Calculated properties

crystal & symmetry & functional & calculated density [g/cm^3] & energy above the convex hull of competing phases [meV atom⁻¹] & cohesive energy (E_coh) [eV/atom] & density of states at the Fermi energy [per eV per atom] \\
\hline
K4BaNb5O15 & C2/m & r2SCAN meta-GGA & 5.11 & -1 & 6.07 & 0.15 \\